Calculated properties

* CaZnGa4 (Cmcm): r2SCAN mean Bader basin volume (Ca) 13.9 Å³, mean Bader basin volume (Zn) 16.7 Å³, mean Bader basin volume (Ga) 20.6 Å³